DFT results

tetragonal CuCa3 in P4/mmm, No. 123, Sr_Ca (12-fold site), 1 in 24
functional: r2SCAN+SOC
mean density of states in a window of roughly ±0.4 eV centred on E_F: 0.878 states/eV per atom

Hf2Ti2Al3 in Cmmm, neutral Al-on-Ti antisite, 28-atom cell
functional: HSE12s
mean density of states in a window of roughly ±0.4 eV centred on E_F: 0.459 states/eV per atom

orthorhombic Al4PtRu3 in Pmmm, No. 47, Ga_Al (next to 6 Al, 2 Pt and 6 Ru), 1 in 16
functional: DFT (r2SCAN)
mean density of states in a window of roughly ±0.4 eV centred on E_F: 0.491 states/eV per atom

hexagonal Sn3Zr5S in P6_3/mcm, No. 193, neutral V_Sn, 36-atom cell
functional: OFR2
mean density of states in a window of roughly ±0.4 eV centred on E_F: 0.593 states/eV per atom

orthorhombic Mo2WNb3 in Imma, No. 74
functional: WC
mean density of states in a window of roughly ±0.4 eV centred on E_F: 0.690 states/eV per atom

tetragonal BiZrSc in I4/mmm, No. 139, neutral Bi_i, 30-atom cell
functional: DFT-LDA
mean density of states in a window of roughly ±0.4 eV centred on E_F: 0.820 states/eV per atom

orthorhombic Mo3Ti5 in Pmm2, No. 25
functional: hybrid DFT (HSE06)
mean density of states in a window of roughly ±0.4 eV centred on E_F: 0.944 states/eV per atom

monoclinic GaAuY4O in P2_1/m, No. 11, neutral Au_Ga, 28-atom cell
functional: HSEsol
mean density of states in a window of roughly ±0.4 eV centred on E_F: 0.394 states/eV per atom